Computed values

## GeSbScTe4 (R3m, no. 160)
TM results
density of electronic states g(E) within roughly 0.2 eV on either side of the Fermi level: 0.113 states/eV per atom

## WMoPt2 (P4/mmm)
SOGGA results
density of electronic states g(E) within roughly 0.2 eV on either side of the Fermi level: 0.833 states/eV per atom
mean carrier speed at the Fermi energy: 4.201 10⁵ m/s
Hill shear modulus: 167.8 GPa
modulus of elasticity (Hill average): 429.1 GPa
elastic modulus C11: 648.0 GPa
elastic modulus C12: 96.21 GPa

## Cu5Si (P-62m, no. 189)
DFT (LDA) results
density of electronic states g(E) within roughly 0.2 eV on either side of the Fermi level: 0.312 states/eV per atom

## F5Se2Si (C2/m, no. 12), +0.75% shear deformation between [100] and [010]
r2SCAN+SOC results
density of electronic states g(E) within roughly 0.2 eV on either side of the Fermi level: 0.111 states/eV per atom

## ZrS (P4/nmm)
optB88-vdW results
density of electronic states g(E) within roughly 0.2 eV on either side of the Fermi level: 0.714 states/eV per atom

## AgMgSrZn (R3m, no. 160)
DFT-r2SCAN results
density of electronic states g(E) within roughly 0.2 eV on either side of the Fermi level: 0.529 states/eV per atom
mean carrier speed at the Fermi energy: 6.590 10⁵ m/s
intraband plasma frequency ωp (isotropic average): 5.535 eV
basal-plane Drude plasma energy ħω_p: 6.059 eV
free-carrier plasma energy in the c direction: 4.300 eV
(ρλ)_avg over directions: 13.46 10⁻¹⁶ Ω m²

## PdPtTa2 (Cmmm, no. 65), biaxially strained by +0.5% in the (001) plane
HSEsol results
density of electronic states g(E) within roughly 0.2 eV on either side of the Fermi level: 0.463 states/eV per atom
mean carrier speed at the Fermi energy: 6.829 10⁵ m/s
strain-induced change in total energy: 1.251 meV/atom
direction-averaged in-plane stress σip (positive for tension): 2.757 GPa

## V5Pd (Cmmm)
DFT (LDA) results
density of electronic states g(E) within roughly 0.2 eV on either side of the Fermi level: 0.927 states/eV per atom

## AuLaSeTe (R-3m, no. 166)
WC results
density of electronic states g(E) within roughly 0.2 eV on either side of the Fermi level: 0.030 states/eV per atom

## CGaSc2Zr (P4/mmm, no. 123)
DFT-HSE06 results
density of electronic states g(E) within roughly 0.2 eV on either side of the Fermi level: 0.304 states/eV per atom
Hill shear modulus: 100.9 GPa
modulus of elasticity (Hill average): 237.4 GPa
elastic modulus C11: 268.9 GPa
elastic modulus C12: 40.19 GPa
elastic modulus C13: 42.36 GPa

## BaCaCu2Si2 (P-3m1, no. 164)
HISS results
density of electronic states g(E) within roughly 0.2 eV on either side of the Fermi level: 0.557 states/eV per atom

## Mg2Ni2Y (I4/mmm, no. 139)
DFT-PBEsol results
density of electronic states g(E) within roughly 0.2 eV on either side of the Fermi level: 0.639 states/eV per atom
Hill shear modulus: 22.65 GPa
modulus of elasticity (Hill average): 61.94 GPa
elastic modulus C11: 101.3 GPa
elastic modulus C12: 67.11 GPa
elastic modulus C13: 59.19 GPa